Simulation summary

Calculations on single Nb atom on S-deficient freestanding monolayer 1H-TaS2, one S atom removed from the top surface (at the global energy minimum) with rev-vdW-DF2 yield a vertical displacement from the sheet midplane, upward positive of 1.51 Å, a QTAIM charge of Nb of 0.97 e, an atomic moment of niobium by Hirshfeld analysis of 0.00 μB, a total spin moment of the cell of 0 μB, a shortest Nb-S distance of 2.44 Å and a shortest Nb-Ta distance of 2.70 Å.